With DFT-r2SCAN, we obtain for CuPSe₄ (space group C2/c, #15) a density ρ of 3.84 g/cc, a formation energy with respect to competing phases of 25 meV per atom and a cohesive energy (E_coh) of 3.00 eV per atom.
Calculations on Ni₆IrCu (space group I4₁/amd, #141) with DFT-r2SCAN yield a density ρ of 11.28 g/cc, a formation energy with respect to competing phases of 28 meV per atom, a cohesive energy (E_coh) of 4.84 eV per atom and a D(E_F) of 1.15 per eV per atom.
Calculations on Cs₂TlF₅ (space group C2/m, #12) with DFT-r2SCAN yield a density ρ of 5.62 g/cc, a formation energy with respect to competing phases of -20 meV per atom and a cohesive energy (E_coh) of 3.56 eV per atom.
With r2SCAN+rVV10, we obtain for CaAuSb (space group P6₃mc, #186) a density ρ of 8.15 g/cc, a formation energy with respect to competing phases of -112 meV per atom, a cohesive energy (E_coh) of 3.85 eV per atom and a D(E_F) of 0.02 per eV per atom.